Computed values

crystal; symmetry; system; functional; remark; surface energy [J/m2]
TaCrGaC; P-3m1; (11-20) surface, 7.5 Å film; r2SCAN+rVV10; doubtful: it includes the strain energy of another functional's geometry; 2.53
(010)-oriented Pb3CdSeTe3 surface; Cm, no. 8; t_film = 6.6 Å; r²SCAN; -; 0.41
(101)-oriented Mg8Bi surface; I4/mmm, no. 139; t_film = 12.1 Å; PET-OMat-S (machine-learned potential); -; 0.60
Fe2Co5Ni2Si; P4/mmm; (110) surface, 6.9 Å film; BEEF-vdW; doubtful: it includes the strain energy of another functional's geometry; 2.24
(110)-oriented WIrCo2 surface; Cmcm, no. 63; t_film = 9.1 Å; HSE06; doubtful: it includes the strain energy of another functional's geometry; 2.04
(100)-oriented TiRh2 surface; Pnma, no. 62; t_film = 10.5 Å; r2SCAN+SOC; doubtful: it includes the strain energy of another functional's geometry; 2.61
(101)-oriented SrCo2Sb2 surface; I4/mmm, no. 139; t_film = 8.0 Å; PBEsol; -; 0.98
(001)-oriented RbSnCl2I surface; P21/m, no. 11; t_film = 8.2 Å; HSE12; doubtful: it includes the strain energy of another functional's geometry; 0.03